First-principles data

| Compound | Symmetry | Case | Theory | Remark | Result |
|---|---|---|---|---|---|
| θ-Al2O3 | C2/m | F on O's site next to F on O's site, charge -1, spin 1/2, on the O site with 3 Al at a mean 1.83 Å and the O site with 3 Al at a mean 1.79 Å, about C1 symmetry, nucleus: F with 2 Al at 1.81 to 1.82 Å, part of the defect, 3.0 Å from the atom with the most spin | PBEsol on HSE06 geometries | in a test radical the isotropic part was over 25% off the all-electron value | a_iso(¹⁹F) 31.7 MHz; ¹⁹F axial hyperfine parameter (A∥ − a_iso)/2 5.91 MHz |
| GaN | - | F at the N position complexed with Li at the Ga position (F_N–Li_Ga), charge +1, spin 1/2, about Cs symmetry, nucleus: F with 1 Li at 2.07 Å and 3 Ga at 2.13 to 2.26 Å, part of the defect, 3.42 Å from the atom with the most spin | HSE | in a test radical the isotropic part was over 25% off the all-electron value | a_iso(¹⁹F) -2.92 MHz; ¹⁹F axial hyperfine parameter (A∥ − a_iso)/2 3.63 MHz |
| β-Ga₂O₃ | - | Ca at the Ga position complexed with F at the O position (Ca_Ga–F_O), charge +1, spin 1/2, on the O site with 3 Ga at a mean 1.91 Å and the Ga site with 6 O at a mean 2.00 Å, about C1 symmetry, nucleus: F with 2 Ga at 1.90 to 2.18 Å and 1 Ca at 2.24 Å, part of the defect, 3.58 Å from the atom with the most spin | r²SCAN on HSE06 geometries | in a test radical the isotropic part was over 25% off the all-electron value | a_iso(¹⁹F) -0.46 MHz; ¹⁹F axial hyperfine parameter (A∥ − a_iso)/2 0.98 MHz |
| rutile TiO₂ | - | F at the O position complexed with Mg at the Ti position (F_O–Mg_Ti), charge 0, spin 1/2, about C1 symmetry, nucleus: F with 1 Mg at 2.01 Å and 2 Ti at 2.09 to 2.11 Å, part of the defect, 2.6 Å from the atom with the most spin | DD-PBE0 on HSE06 geometries | this charge is never the stable one | a_iso(¹⁹F) -8.89 MHz; ¹⁹F axial hyperfine parameter (A∥ − a_iso)/2 -1.82 MHz; net spin within the atom's Voronoi cell -0.001 electrons |
| zircon-type ZrSiO₄ | - | F at the O position complexed with P at the Si position (F_O–P_Si), charge -1, spin 1/2, about C1 symmetry, nucleus: F with 2 Zr at 2.10 to 2.18 Å, 3 O at 2.32 to 2.40 Å and 1 P at 2.40 Å, part of the defect, 2.18 Å from the atom with the most spin | PBEsol on HSE06 geometries | this charge is never the stable one; in a test radical the isotropic part was over 25% off the all-electron value | a_iso(¹⁹F) 12.1 MHz; ¹⁹F axial hyperfine parameter (A∥ − a_iso)/2 30.1 MHz |
| alpha-quartz GeO2 | P3121 | Al on Ge's site next to F on O's site, charge +1, spin 1/2, about C1 symmetry, nucleus: F with 1 Al at 1.77 Å and 1 Ge at 1.88 Å, part of the defect, 2.87 Å from the atom with the most spin | r²SCAN on HSE06 geometries | HSE06, which gave the structure, may spread the hole too far; in a test radical the isotropic part was over 25% off the all-electron value | a_iso(¹⁹F) -10.2 MHz; ¹⁹F axial hyperfine parameter (A∥ − a_iso)/2 1.10 MHz |
| sinoite (Si₂N₂O) | - | Al at the Si position complexed with F at the O position (Al_Si–F_O), charge -1, spin 1/2, about C1 symmetry, nucleus: F with 1 Al at 1.84 Å and 1 Si at 1.93 Å, part of the defect, 1.93 Å from the atom with the most spin | HSE | this charge is never the stable one; in a test radical the isotropic part was over 25% off the all-electron value | a_iso(¹⁹F) 923 MHz; ¹⁹F axial hyperfine parameter (A∥ − a_iso)/2 242 MHz |
| α-quartz SiO₂ | - | Zr at the Si position complexed with F at an interstitial site (Zr_Si–Fᵢ), charge 0, spin 1/2, about C1 symmetry, nucleus: F with 1 O at 2.05 Å, 1 Zr at 2.07 Å and 1 Si at 2.34 Å, part of the defect, 2.05 Å from the atom with the most spin | DD-PBE0 on HSE06 geometries | - | a_iso(¹⁹F) 374 MHz; ¹⁹F axial hyperfine parameter (A∥ − a_iso)/2 380 MHz; net spin within the atom's Voronoi cell 0.182 electrons |
| m-HfO₂ | - | F at the O position complexed with Mg at the Hf position (F_O–Mg_Hf), charge 0, spin 1/2, on the O site with 3 Hf at a mean 2.08 Å, about C1 symmetry, nucleus: F with 1 Mg at 2.07 Å and 2 Hf at 2.14 to 2.23 Å, part of the defect, 2.72 Å from the atom with the most spin | r²SCAN on HSE06 geometries | this charge is never the stable one; in a test radical the isotropic part was over 25% off the all-electron value | a_iso(¹⁹F) 3.23 MHz; ¹⁹F axial hyperfine parameter (A∥ − a_iso)/2 6.84 MHz |
| 4H-SiC | P63mc | As on Si's site next to F on C's site, 4H polytype, charge +1, spin 1/2, on the hexagonal site of Si and the quasi-cubic site of C, about C1 symmetry, nucleus: F with 2 Si at 1.77 Å, part of the defect, 2.59 Å from the atom with the most spin | HSE | in a test radical the isotropic part was over 25% off the all-electron value | a_iso(¹⁹F) 397 MHz; ¹⁹F axial hyperfine parameter (A∥ − a_iso)/2 38.3 MHz |